Calculated properties

| Crystal | System | Functional | Remark | Average static electronic dipole polarizability [Å3] |
|---|---|---|---|---|
| gaseous TaBr | name: tantalum monobromide | ωB97M-V without VV10//ωB97X-D3(BJ) | not checked against measurements; a ground state's spin is unsure | 14.4 |